Relaxed structures from a DFT study of W on Hf's site next to a vacancy of O in HfZrO4 (Pc)

They can include metastable forms and reference structures, such as a clean host or a free molecule. Learned potentials proposed many of the starting structures, and made any amorphous part.

A periodic cell (Hf23O95WZr24, charge +3, net moment 1 μB), relaxed in DD-r2SCAN (20.5% exact exchange):
143
Lattice="-5.2573 -10.0683 5.0593 -5.2122 5.0342 -10.1186 5.2723 -5.0342 -10.1186" pbc="T T T"
Zr -0.089 -1.143 -17.767
O -1.345 0.046 -16.412
O -0.659 -2.48 -15.881
W 0.367 -3.729 -15.085
Hf -2.47 -1.152 -15.117
Hf -2.545 -6.375 -15.005
O -1.14 -4.84 -14.209
O -3.809 -5.177 -13.886
O -3.786 -0.178 -13.89
O -1.17 0.178 -13.905
O -4.428 -7.836 -13.454
O -4.506 -2.821 -13.404
O -1.867 -2.156 -13.371
O -1.879 -7.178 -13.274
O 0.709 -2.902 -13.327
Zr -0.09 -6.162 -12.689
Zr -2.753 -8.922 -12.617
Zr -5.383 -6.218 -12.643
Zr -2.751 -3.811 -12.646
Zr 2.569 -3.837 -12.61
Zr -0.119 -1.136 -12.598
Zr -2.746 1.198 -12.604
O -1.341 -4.827 -11.472
O -3.989 -10.304 -11.364
O -1.354 -9.867 -11.371
O -3.979 -5.243 -11.381
O 1.283 -5.217 -11.398
O 3.898 -4.847 -11.361
O -1.353 0.188 -11.363
O -4 -0.176 -11.334
O -5.946 -7.277 -10.865
O -0.658 -7.183 -10.857
O -3.315 -2.849 -10.866
O -3.304 -7.918 -10.821
O 1.957 -2.839 -10.833
O -5.937 -2.201 -10.818
O -0.678 -2.169 -10.817
O -3.318 2.169 -10.786
Hf 0.185 -8.886 -10.154
Hf -2.401 -6.21 -10.16
Hf -2.369 -11.196 -10.081
Hf -5.037 -8.913 -10.088
Hf 2.82 -6.197 -10.122
Hf -5.045 -3.909 -10.147
Hf 0.226 -3.849 -10.127
Hf -2.42 -1.173 -10.107
Hf -5.051 1.172 -10.045
O -1.168 -9.872 -8.857
O -3.788 -5.247 -8.87
O 1.443 -5.218 -8.852
O -6.407 -4.877 -8.865
O -1.184 -4.837 -8.899
O -3.797 -10.272 -8.838
O 4.065 -4.813 -8.847
O -3.792 -0.209 -8.808
O -1.186 0.204 -8.84
O -6.426 0.208 -8.585
O -4.503 -2.911 -8.38
O -1.872 -12.214 -8.29
O -4.522 -7.921 -8.301
O 0.716 -7.882 -8.328
O -7.141 -7.199 -8.293
O -1.889 -7.191 -8.331
O 3.358 -7.165 -8.308
O 0.726 -2.878 -8.302
O -7.111 -2.202 -8.317
O -1.9 -2.175 -8.325
O -4.5 2.195 -8.292
Zr -0.095 -11.243 -7.578
Zr -2.738 -8.871 -7.576
Zr 2.379 -8.792 -7.649
Zr -5.354 -6.216 -7.574
Zr -0.16 -6.172 -7.586
Zr -7.987 -3.898 -7.611
Zr -2.745 -3.877 -7.618
Zr 2.487 -3.858 -7.564
Zr -5.313 -1.312 -7.587
Zr -0.147 -1.188 -7.585
Zr -2.757 1.192 -7.589
O 1.422 -10.274 -6.314
O -3.972 -10.239 -6.302
O -1.314 -9.865 -6.318
O -9.225 -5.255 -6.318
O -3.996 -5.172 -6.311
O 1.225 -5.226 -6.296
O -6.597 -4.816 -6.314
O -1.392 -4.833 -6.307
O -4.277 0.019 -6.302
O -1.473 0.146 -6.297
O -3.449 -2.703 -5.907
O -0.664 -12.232 -5.775
O -3.319 -7.863 -5.779
O 1.957 -7.892 -5.799
O -5.946 -7.203 -5.756
O -0.689 -7.205 -5.771
O -8.562 -2.933 -5.791
O 1.917 -2.873 -5.76
O -0.72 -2.201 -5.755
O -6.048 -2.039 -5.779
O -3.287 2.161 -5.655
Hf 0.184 -13.946 -5.078
Hf -2.413 -11.219 -5.051
Hf 0.201 -8.886 -5.054
Hf -7.667 -6.201 -5.059
Hf -5.063 -3.832 -5.065
Hf -5.046 -8.89 -5.042
Hf -2.432 -6.204 -5.035
Hf 0.183 -3.868 -5.033
Hf -2.409 -1.214 -5.007
O -3.815 -10.254 -3.792
O -1.192 -9.867 -3.797
O -9.084 -5.217 -3.794
O -3.833 -5.168 -3.818
O -6.455 -4.811 -3.796
O -3.79 -0.103 -3.835
O -1.172 0.181 -3.773
O -1.198 -4.838 -3.746
O -1.91 -12.241 -3.259
O -4.537 -7.889 -3.257
O -4.511 -2.807 -3.297
O -7.179 -7.174 -3.229
O -1.934 -7.182 -3.229
O 0.708 -2.873 -3.239
O -1.919 -2.169 -3.241
Zr -2.779 -8.889 -2.517
Zr -5.391 -6.209 -2.536
Zr -0.161 -6.213 -2.474
Zr -2.766 -3.872 -2.485
Zr -0.127 -1.196 -2.509
O -4.054 -10.249 -1.253
O -1.408 -9.91 -1.256
O -4.029 -5.214 -1.273
O -1.412 -4.846 -1.138
O -3.346 -7.885 -0.705
O -5.971 -7.226 -0.727
O -3.335 -2.852 -0.695
O -0.713 -2.185 -0.684
Hf -2.453 -11.261 0.011
Hf -5.082 -8.899 0.01
Hf -2.463 -6.247 0.048
O -3.851 -5.201 1.245
O -3.828 -10.269 1.255
O -4.53 -7.897 1.798

A periodic cell (Hf23O95WZr24, charge +4), relaxed in r2SCAN:
143
Lattice="-5.2808 -10.1022 5.078 -5.2348 5.0511 -10.1561 5.2962 -5.0511 -10.1561" pbc="T T T"
Zr -0.088 -1.139 -17.832
O -1.351 0.046 -16.464
O -0.66 -2.478 -15.936
Hf -2.483 -1.152 -15.176
W 0.335 -3.745 -15.101
Hf -2.61 -6.445 -15.046
O -1.081 -4.824 -14.415
O -3.784 -5.154 -13.923
O -3.796 -0.184 -13.933
O -1.176 0.192 -13.95
O -4.382 -7.792 -13.584
O 0.728 -2.901 -13.458
O -4.54 -2.811 -13.456
O -1.856 -2.17 -13.432
O -1.852 -7.186 -13.32
Zr -2.752 -8.946 -12.664
Zr -5.401 -6.229 -12.694
Zr -0.051 -6.227 -12.706
Zr 2.62 -3.868 -12.651
Zr -2.801 -3.771 -12.646
Zr -0.133 -1.097 -12.636
Zr -2.762 1.21 -12.648
O -1.344 -4.844 -11.572
O -4.001 -10.33 -11.403
O -1.356 -9.893 -11.408
O -4.012 -5.248 -11.41
O 1.294 -5.225 -11.434
O 3.916 -4.879 -11.389
O -4.022 -0.179 -11.35
O -1.359 0.193 -11.395
O -3.323 -7.927 -10.878
O -5.972 -7.313 -10.924
O -0.648 -7.207 -10.893
O -3.35 -2.841 -10.885
O 1.952 -2.83 -10.905
O -5.977 -2.219 -10.863
O -0.699 -2.188 -10.885
O -3.335 2.18 -10.823
Hf 0.192 -8.924 -10.184
Hf -2.412 -6.219 -10.213
Hf -5.09 -3.925 -10.176
Hf 0.233 -3.85 -10.171
Hf -2.377 -11.226 -10.119
Hf -5.058 -8.939 -10.128
Hf 2.835 -6.232 -10.148
Hf -2.433 -1.159 -10.125
Hf -5.074 1.172 -10.064
O -1.188 -4.849 -8.957
O -3.814 -10.313 -8.864
O -1.172 -9.913 -8.889
O -3.798 -5.271 -8.903
O 1.455 -5.233 -8.885
O -6.432 -4.902 -8.896
O 4.094 -4.816 -8.87
O -1.189 0.214 -8.861
O -3.802 -0.213 -8.796
O -6.459 0.203 -8.62
O 0.723 -7.911 -8.361
O -1.896 -7.217 -8.383
O -4.535 -2.93 -8.41
O 0.736 -2.876 -8.351
O -7.147 -2.219 -8.36
O -1.902 -2.189 -8.369
O -1.888 -12.271 -8.343
O -4.543 -7.949 -8.34
O -7.171 -7.226 -8.328
O 3.37 -7.188 -8.331
O -4.52 2.209 -8.315
Zr 2.39 -8.827 -7.669
Zr -8.026 -3.928 -7.655
Zr -2.761 -3.889 -7.658
Zr -0.096 -11.288 -7.605
Zr -2.746 -8.896 -7.604
Zr -5.372 -6.242 -7.6
Zr -0.163 -6.191 -7.628
Zr 2.504 -3.869 -7.595
Zr -5.375 -1.34 -7.609
Zr -0.151 -1.194 -7.611
Zr -2.77 1.218 -7.602
O -3.999 -10.264 -6.316
O 1.408 -10.315 -6.324
O -1.328 -9.903 -6.336
O -9.265 -5.279 -6.334
O 1.23 -5.252 -6.318
O -4.015 -5.174 -6.333
O -6.633 -4.833 -6.335
O -1.401 -4.848 -6.339
O -4.474 0.112 -6.306
O -1.544 0.122 -6.299
O -3.496 -2.664 -5.951
O -8.626 -2.942 -5.858
O -0.689 -12.296 -5.819
O -3.34 -7.877 -5.808
O 1.976 -7.92 -5.814
O -5.975 -7.227 -5.773
O -0.693 -7.235 -5.804
O 1.922 -2.882 -5.788
O -0.72 -2.23 -5.773
O -6.112 -2.059 -5.796
O -3.343 2.172 -5.647
Hf 0.183 -13.998 -5.106
Hf -2.424 -11.256 -5.072
Hf -5.063 -8.91 -5.053
Hf 0.207 -8.911 -5.075
Hf -7.702 -6.22 -5.081
Hf -2.437 -6.226 -5.061
Hf 0.193 -3.899 -5.057
Hf -5.09 -3.847 -5.096
Hf -2.387 -1.268 -4.985
O -3.821 -10.287 -3.801
O -1.178 -9.901 -3.809
O -9.12 -5.217 -3.803
O -3.851 -5.197 -3.836
O -1.201 -4.853 -3.764
O -6.48 -4.819 -3.809
O -3.784 -0.111 -3.849
O -1.153 0.163 -3.77
O -1.903 -12.289 -3.285
O -4.562 -7.915 -3.269
O 0.713 -2.894 -3.257
O -4.513 -2.829 -3.324
O -7.218 -7.196 -3.245
O -1.95 -7.204 -3.247
O -1.913 -2.197 -3.224
Zr -5.415 -6.228 -2.553
Zr -2.793 -8.913 -2.524
Zr -0.169 -6.224 -2.476
Zr -2.776 -3.913 -2.493
Zr -0.109 -1.22 -2.505
O -4.099 -10.281 -1.251
O -1.432 -9.95 -1.256
O -4.052 -5.239 -1.271
O -1.423 -4.863 -1.135
O -6.028 -7.272 -0.751
O -3.375 -7.909 -0.707
O -3.358 -2.856 -0.708
O -0.711 -2.201 -0.663
Hf -2.468 -11.308 0.006
Hf -5.114 -8.928 0.012
Hf -2.48 -6.271 0.045
O -3.839 -10.319 1.259
O -3.868 -5.223 1.254
O -4.556 -7.928 1.789

A periodic cell (Hf23O95WZr24, charge +3, net moment 1 μB), relaxed in r2SCAN:
143
Lattice="-5.2808 -10.1022 5.078 -5.2348 5.0511 -10.1561 5.2962 -5.0511 -10.1561" pbc="T T T"
Zr -0.087 -1.144 -17.836
O -1.352 0.053 -16.471
O -0.652 -2.465 -15.927
Hf -2.476 -1.153 -15.177
Hf -2.543 -6.388 -15.071
W 0.371 -3.745 -15.149
O -1.135 -4.856 -14.26
O -1.17 0.182 -13.957
O -3.818 -5.2 -13.938
O -3.797 -0.181 -13.941
O -4.465 -7.877 -13.49
O -4.533 -2.837 -13.453
O 0.701 -2.918 -13.379
O -1.883 -2.159 -13.419
O -1.898 -7.197 -13.327
Zr -2.765 -8.951 -12.668
Zr -5.405 -6.24 -12.692
Zr -0.089 -6.182 -12.739
Zr 2.581 -3.851 -12.66
Zr -2.763 -3.823 -12.694
Zr -2.756 1.203 -12.654
Zr -0.119 -1.142 -12.649
O -1.35 -4.844 -11.51
O -4.007 -10.338 -11.404
O -1.362 -9.899 -11.411
O -3.999 -5.263 -11.42
O 1.286 -5.237 -11.437
O 3.912 -4.863 -11.4
O -4.02 -0.177 -11.373
O -1.362 0.189 -11.402
O -3.317 -7.942 -10.857
O -5.971 -7.301 -10.899
O -0.662 -7.211 -10.896
O -3.33 -2.857 -10.902
O 1.965 -2.846 -10.872
O -5.962 -2.21 -10.854
O -0.681 -2.18 -10.854
O -3.331 2.179 -10.825
Hf 0.188 -8.917 -10.196
Hf -2.41 -6.231 -10.2
Hf 2.835 -6.219 -10.16
Hf -5.066 -3.923 -10.187
Hf 0.229 -3.863 -10.168
Hf -2.379 -11.232 -10.123
Hf -5.057 -8.943 -10.131
Hf -2.429 -1.177 -10.147
Hf -5.072 1.177 -10.085
O -3.81 -10.31 -8.871
O -1.17 -9.903 -8.891
O -3.801 -5.267 -8.903
O 1.453 -5.239 -8.885
O -6.432 -4.889 -8.897
O -1.186 -4.85 -8.932
O 4.085 -4.825 -8.881
O -1.186 0.207 -8.874
O -3.805 -0.212 -8.841
O -6.452 0.214 -8.625
O 0.716 -7.912 -8.359
O -1.9 -7.213 -8.361
O -4.529 -2.924 -8.408
O -1.914 -2.179 -8.355
O -1.886 -12.254 -8.323
O -4.546 -7.95 -8.333
O -7.177 -7.219 -8.323
O 3.37 -7.185 -8.334
O 0.725 -2.89 -8.334
O -7.151 -2.202 -8.344
O -4.525 2.199 -8.321
Zr 2.391 -8.822 -7.679
Zr -0.095 -11.281 -7.61
Zr -2.75 -8.902 -7.608
Zr -5.376 -6.237 -7.606
Zr -0.159 -6.192 -7.617
Zr -8.022 -3.911 -7.64
Zr -2.756 -3.891 -7.649
Zr 2.5 -3.87 -7.595
Zr -5.341 -1.313 -7.619
Zr -0.145 -1.191 -7.616
Zr -2.765 1.196 -7.623
O -3.993 -10.275 -6.322
O 1.423 -10.31 -6.335
O -1.323 -9.898 -6.339
O -9.268 -5.272 -6.339
O -4.016 -5.192 -6.333
O 1.23 -5.246 -6.316
O -6.628 -4.831 -6.335
O -1.4 -4.849 -6.328
O -4.292 0.015 -6.323
O -1.481 0.148 -6.317
O -3.457 -2.716 -5.919
O -0.668 -12.276 -5.793
O -3.332 -7.888 -5.798
O 1.976 -7.921 -5.814
O -5.972 -7.231 -5.776
O -0.688 -7.232 -5.789
O -8.597 -2.94 -5.802
O 1.926 -2.88 -5.779
O -0.72 -2.211 -5.773
O -6.066 -2.048 -5.799
O -3.301 2.172 -5.681
Hf 0.185 -13.992 -5.098
Hf -2.423 -11.256 -5.073
Hf -5.066 -8.92 -5.064
Hf 0.205 -8.919 -5.076
Hf -7.698 -6.221 -5.082
Hf -2.439 -6.226 -5.056
Hf 0.186 -3.882 -5.054
Hf -5.082 -3.846 -5.087
Hf -2.414 -1.22 -5.029
O -3.827 -10.29 -3.806
O -1.192 -9.897 -3.812
O -9.119 -5.239 -3.81
O -3.845 -5.188 -3.834
O -1.198 -4.852 -3.76
O -6.479 -4.825 -3.811
O -3.801 -0.109 -3.85
O -1.171 0.184 -3.787
O -1.926 -12.277 -3.27
O -4.561 -7.918 -3.27
O 0.706 -2.886 -3.251
O -4.539 -2.822 -3.306
O -1.932 -2.174 -3.252
O -7.213 -7.196 -3.244
O -1.948 -7.203 -3.241
Zr -2.79 -8.919 -2.53
Zr -5.414 -6.229 -2.55
Zr -0.16 -6.234 -2.485
Zr -2.777 -3.886 -2.497
Zr -0.126 -1.199 -2.521
O -4.075 -10.284 -1.254
O -1.418 -9.941 -1.258
O -4.049 -5.232 -1.276
O -1.42 -4.861 -1.141
O -3.361 -7.908 -0.705
O -5.998 -7.252 -0.728
O -3.349 -2.86 -0.694
O -0.716 -2.194 -0.683
Hf -2.463 -11.298 0.008
Hf -5.104 -8.929 0.008
Hf -2.473 -6.266 0.045
O -3.866 -5.223 1.248
O -3.84 -10.306 1.259
O -4.556 -7.928 1.809

A periodic cell (Hf23O95WZr24, charge +2), relaxed in r2SCAN:
143
Lattice="-5.2808 -10.1022 5.078 -5.2348 5.0511 -10.1561 5.2962 -5.0511 -10.1561" pbc="T T T"
Zr -0.092 -1.186 -17.765
O -1.36 -4.873 -16.476
O -1.349 0.21 -16.489
O -0.677 -2.182 -15.941
Hf -2.416 -6.218 -15.192
Hf 0.217 -3.876 -15.226
Hf -2.408 -1.156 -15.241
O -3.802 -0.168 -13.967
O -1.164 0.214 -13.967
O -1.166 -4.847 -13.947
O -3.787 -5.26 -13.774
O -4.549 -7.938 -13.439
O -1.88 -7.247 -13.44
O 0.726 -2.871 -13.423
O -4.517 -2.841 -13.422
O -1.92 -2.138 -13.422
Zr -2.759 -8.926 -12.721
Zr -5.4 -6.249 -12.666
Zr -0.135 -6.246 -12.694
Zr 2.501 -3.864 -12.683
Zr -0.124 -1.177 -12.704
Zr -2.746 1.198 -12.686
Zr -2.748 -3.794 -12.638
O -4.002 -10.254 -11.409
O -1.389 -9.905 -11.411
O 1.197 -5.225 -11.402
O -1.534 -4.963 -11.397
O 3.859 -4.884 -11.409
O -4.007 -0.236 -11.407
O -1.381 0.171 -11.409
O -3.395 -7.776 -10.976
O -0.666 -7.283 -10.854
O -5.95 -7.205 -10.851
O 1.917 -2.85 -10.85
O -0.783 -2.273 -10.934
O -3.322 2.172 -10.87
O -3.411 -2.966 -10.78
O -5.899 -2.298 -10.841
Hf -5.063 -8.921 -10.165
W -5.152 -3.841 -10.173
Hf -2.423 -11.282 -10.149
Hf 0.213 -8.953 -10.137
Hf -2.352 -6.328 -10.059
Hf 2.828 -6.241 -10.147
Hf 0.194 -3.872 -10.135
Hf -2.435 -1.175 -10.144
Hf -5.064 1.162 -10.148
O -3.843 -5.21 -9.085
O -3.817 -10.279 -8.894
O -1.179 -9.917 -8.867
O 1.46 -5.245 -8.878
O -1.156 -4.887 -8.868
O 4.082 -4.868 -8.884
O -6.363 -4.817 -8.947
O -3.816 -0.208 -8.88
O -6.44 0.177 -8.881
O -1.19 0.162 -8.903
O -4.511 -7.913 -8.372
O -4.568 -2.923 -8.423
O 0.724 -2.873 -8.351
O -1.905 -2.191 -8.36
O -1.923 -12.267 -8.326
O 0.724 -7.94 -8.327
O -7.184 -7.185 -8.344
O -1.894 -7.237 -8.282
O 3.354 -7.224 -8.331
O -7.178 -2.168 -8.343
O -4.552 2.162 -8.348
Zr -2.759 -3.881 -7.667
Zr -0.143 -11.289 -7.573
Zr -2.77 -8.958 -7.583
Zr 2.508 -8.906 -7.578
Zr -5.389 -6.249 -7.636
Zr -0.091 -6.239 -7.578
Zr 2.506 -3.873 -7.62
Zr -8.047 -3.832 -7.581
Zr -5.399 -1.195 -7.602
Zr -0.126 -1.173 -7.606
Zr -2.772 1.186 -7.611
O -4.011 -5.243 -6.406
O -6.655 -4.871 -6.369
O -4.041 -10.297 -6.329
O -1.4 -9.915 -6.302
O -9.302 -5.242 -6.331
O 1.258 -5.218 -6.327
O -1.392 -4.857 -6.341
O -4.029 -0.181 -6.33
O -1.384 0.192 -6.34
O 1.233 -10.29 -6.248
O -3.357 -2.841 -5.863
O -0.732 -12.31 -5.782
O -3.339 -7.914 -5.78
O 1.926 -7.897 -5.778
O -5.97 -7.251 -5.827
O -0.69 -7.234 -5.753
O -8.619 -2.848 -5.787
O 1.934 -2.842 -5.793
O -5.995 -2.201 -5.798
O -0.703 -2.176 -5.795
O -3.344 2.206 -5.803
Hf 0.174 -13.989 -5.073
Hf -2.451 -11.279 -5.058
Hf -5.086 -8.925 -5.074
Hf -7.709 -6.229 -5.094
Hf -2.445 -6.219 -5.09
Hf -5.07 -3.877 -5.101
Hf 0.186 -3.849 -5.085
Hf -2.453 -1.172 -5.083
Hf 0.185 -8.907 -5.03
O -3.834 -10.282 -3.807
O -1.195 -9.907 -3.778
O -9.095 -5.254 -3.815
O -3.83 -5.237 -3.835
O -6.463 -4.869 -3.835
O -1.2 -4.837 -3.824
O -3.828 -0.186 -3.804
O -1.186 0.19 -3.812
O -4.559 -7.931 -3.258
O -7.187 -7.232 -3.284
O -4.555 -2.878 -3.289
O 0.708 -2.871 -3.266
O -1.936 -2.177 -3.278
O -1.922 -12.244 -3.227
O -1.918 -7.202 -3.248
Zr -0.136 -6.183 -2.6
Zr -2.791 -8.894 -2.547
Zr -5.427 -6.227 -2.542
Zr -2.785 -3.865 -2.535
Zr -0.158 -1.182 -2.533
O -4.005 -10.281 -1.257
O -1.402 -4.939 -1.255
O -1.317 -9.854 -1.212
O -4.045 -5.248 -1.249
O -3.32 -7.903 -0.709
O -5.979 -7.24 -0.712
O -3.347 -2.876 -0.713
O -0.732 -2.221 -0.724
Hf -2.471 -11.276 0.001
Hf -5.086 -8.921 0.009
Hf -2.503 -6.204 0.037
O -3.808 -10.262 1.275
O -3.837 -5.244 1.304
O -4.587 -7.915 1.817
